Simulation summary

crystal, method, remark, result
the reaction SiH4* → SiH3* + H* on Si-terminated C49-TiSi2(021) (axes a < c < b), harmonic transition-state theory on optB88-vdW//rev-vdW-DF2, the same calculation in rev-vdW-DF2 missed its lab check on barriers, "log10 of the rate constant of the forward reaction in s⁻¹ at 200 °C 11.3; log10 of the rate constant of the forward reaction in s⁻¹ at 300 °C 11.5; log10 of the rate constant of the forward reaction in s⁻¹ at 400 °C 11.6; log10 kb (s⁻¹ per site, unit coverages) at 300 °C 2.8; reactive sticking coefficient at 300 °C (log10) -1.9"
"loss of one F atom from adsorbed MoOF2 to the Mo(110) surface, leaving MoOF* and F*", harmonic transition-state theory on r2SCAN+rVV10//rev-vdW-DF2, the same calculation in rev-vdW-DF2 missed its lab check on barriers, "log10 of the rate constant of the forward reaction in s⁻¹ at 200 °C 7.7; log10 of the rate constant of the forward reaction in s⁻¹ at 300 °C 8.6; log10 of the rate constant of the forward reaction in s⁻¹ at 400 °C 9.2; log10 kb (s⁻¹ per site, unit coverages) at 300 °C 5.3"
"loss of one B atom from adsorbed BBB to the Ir(211) surface, leaving B2* and B*", harmonic transition-state theory on r2SCAN+rVV10//rev-vdW-DF2, "the same calculation in rev-vdW-DF2 missed its lab check on barriers; the saddle has no imaginary mode on a rigid slab; the surface itself rearranges; the barrier may be too low, as DFT didn't follow the whole path", "log10 of the rate constant of the forward reaction in s⁻¹ at 200 °C 10.0; log10 of the rate constant of the forward reaction in s⁻¹ at 300 °C 10.5; log10 of the rate constant of the forward reaction in s⁻¹ at 400 °C 10.8; log10 kb (s⁻¹ per site, unit coverages) at 300 °C 1.3"
SiHN(C(CH3)(NCH3))(CH3)* → SiN(C(CH3)(NCH3))(CH3)* + H* on the Ru(10-11) surface, harmonic transition-state theory on rev-vdW-DF2, "this method missed its lab check on barriers; no saddle, as the path falls straight to the products", "log10 of the rate constant of the forward reaction in s⁻¹ at 200 °C 9.5; log10 of the rate constant of the forward reaction in s⁻¹ at 300 °C 10.2; log10 of the rate constant of the forward reaction in s⁻¹ at 400 °C 10.6; log10 kb (s⁻¹ per site, unit coverages) at 300 °C 5.4"